Calculated properties

According to r2SCAN, Zn2Au4Ti3 [C2/m, monoclinic] has a states at Fermi level with spin-orbit coupling of 0.50 per eV per atom.
At the r2SCAN level, PdW3Ta4 [Pmmm, orthorhombic] shows a states at Fermi level with spin-orbit coupling of 0.73 per eV per atom.
At the r²SCAN+rVV10 level, Pd2CeSrSb2 [P-3m1, trigonal] shows a states at Fermi level with spin-orbit coupling of 0.63 per eV per atom.
At the r2SCAN level, In2PtPdCa [P4/nmm, tetragonal] shows a states at Fermi level with spin-orbit coupling of 0.43 per eV per atom.
According to r2SCAN, Ag4GaSn [Imma] has a states at Fermi level with spin-orbit coupling of 0.29 per eV per atom.
At the r2SCAN level, Sn3La5Ba [P63/mcm, hexagonal] shows a states at Fermi level with spin-orbit coupling of 0.71 per eV per atom.
According to r²SCAN+rVV10, Sn3AgTe4 [P2/c, monoclinic] has a states at Fermi level with spin-orbit coupling of 0.42 per eV per atom.
At the r2SCAN level, VTaSi [P-62m, hexagonal] shows a states at Fermi level with spin-orbit coupling of 0.25 per eV per atom and a cohesive energy with spin-orbit coupling of 6.22 eV/atom.
According to r2SCAN, SnGaRh [F-43m, cubic] has a states at Fermi level with spin-orbit coupling of 0.50 per eV per atom.
At the r2SCAN level, SnPu2Na3S6 [C2/m, monoclinic] shows a states at Fermi level with spin-orbit coupling of 0.46 per eV per atom.
At the r2SCAN level, Au2La6CN [P21/c, monoclinic] shows a states at Fermi level with spin-orbit coupling of 0.75 per eV per atom.
At the r²SCAN+rVV10 level, Bi4Pt3 [C2/m, monoclinic] shows a states at Fermi level with spin-orbit coupling of 0.45 per eV per atom.
At the r2SCAN level, Sn8AlLa4 [Pmm2, orthorhombic] shows a states at Fermi level with spin-orbit coupling of 0.35 per eV per atom.
At the r2SCAN level, Y2Au2Al [P4/mbm] shows a states at Fermi level with spin-orbit coupling of 0.65 per eV per atom.
At the r2SCAN level, Pd4Sb [I4/m, tetragonal] shows a states at Fermi level with spin-orbit coupling of 0.47 per eV per atom.
At the r2SCAN level, In3Np [Pm-3m, cubic] shows a states at Fermi level with spin-orbit coupling of 0.55 per eV per atom.
At the r2SCAN level, HfMnCsS3 [Cmcm, orthorhombic] shows a states at Fermi level with spin-orbit coupling of 0.21 per eV per atom.
At the r2SCAN level, GaPd6Hf [P4/mmm, tetragonal] shows a states at Fermi level with spin-orbit coupling of 0.30 per eV per atom.
According to r2SCAN, AuHf5Sb3 [P63/mcm, hexagonal] has a states at Fermi level with spin-orbit coupling of 0.37 per eV per atom.
At the r2SCAN level, Ir3Cr [Pm-3m, cubic] shows a states at Fermi level with spin-orbit coupling of 0.72 per eV per atom and a cohesive energy with spin-orbit coupling of 5.92 eV/atom.
At the r2SCAN level, Ru2SbTe3 [Pm, monoclinic] shows a states at Fermi level with spin-orbit coupling of 0.28 per eV per atom.
At the r²SCAN+rVV10 level, Sn4AsSe7 [Cm, monoclinic] shows a states at Fermi level with spin-orbit coupling of 0.33 per eV per atom.
According to r2SCAN, Zn2AuAgCa [Imm2, orthorhombic] has a states at Fermi level with spin-orbit coupling of 0.35 per eV per atom.
According to r2SCAN, Au2F [P4/nmm, tetragonal] has a states at Fermi level with spin-orbit coupling of 0.14 per eV per atom.